First-principles data

According to hybrid DFT (HSE06), In2SiS3 [P-1] has a calculated Eg (direct) of 1.11 eV and a calculated band gap with SOC of 1.02 eV. At the hybrid DFT (HSE06) level, Tb4N2Te3 [Pnna] (remark: 4f levels left out) shows a calculated Eg (direct) of 2.26 eV, a calculated band gap with SOC of 2.03 eV and a calculated smallest same-k valence-to-conduction gap with SOC of 2.17 eV.